Calculations on C_O in rutile germanium(IV) oxide (Δμi = 0 for all elements, relative to the elemental phases) with rev-vdW-DF2 with HSE06 band edges (remark: not checked against measurements) yield a midgap formation energy of 7.42 eV and an equilibrium charge state for a mid-gap Fermi level of 0.00 e.

With r2SCAN+rVV10, we obtain for the etch step (*O)(*Si)(*SiH)SiH + H2O2(g) → (*Si)(*SiH)SiH(OH) + *OOH (H2O2 breaking the Si-O back bond; O inserted in one of its back bonds) on hydrogen-passivated Si(100)-2×1 surface with one hydrogen atom on each dimer atom (simulation box with 1.18 nm² in-plane area) an equilibrium length of the product's new Si-O bond of 1.69 angstrom and a length of the new O-O bond in the product of 1.48 Å.

With r2SCAN+rVV10, we obtain for Sc-doped rutile TiO2 with 1 Sc replacing Ti and 1 interstitial H per 8 formula units (most favorable arrangement found, P1 symmetry, no external stress) (remark: not checked against measurements) an effective coordination number of Sc of 6, a largest deviation of Sc from its ideal lattice site of 0.03 angstrom, a largest deviation of O from its ideal lattice site of 0.22 angstrom, an average H–ligand bond length of 0.980 angstrom, a shortest H bond length of 0.980 angstrom and an effective coordination number of H of 1.

Calculations on the reaction Ga(CH3)* + 2 F* → Ga vacancy + GaF2(CH3)(g) at a top Ga atom (originally bonded to 5 F) on GaF3(01-12) (5-fold-coordinated site) (periodic surface cell, 2.01 nm² in area) with HSE06-D3(BJ)//r2SCAN+rVV10 (remark: not checked against measurements; a state may be metastable) yield a desorption energy (E_des) of the etch product of 3.14 eV.